First-principles data

Co<sub>4</sub>Ir<sub>5</sub> [Immm], (001) surface, 3 Ir termination above Co<sub>2</sub>Ir by r2SCAN → work function 5.49 eV
MnPt<sub>5</sub> [C2/m], (110) surface, half a layer of Pt termination above Pt, Pt, Pt and Pt by r2SCAN → work function 5.33 eV
Ta<sub>2</sub>Au [P4<sub>2</sub>/mnm], (001) surface, Ta<sub>6</sub>Au<sub>5</sub> termination above 4 Ta by r2SCAN → work function 4.63 eV
LaOs<sub>4</sub>B<sub>4</sub> [P4<sub>2</sub>/n], (100) surface, half a layer of La termination above Os by r2SCAN → work function 3.36 eV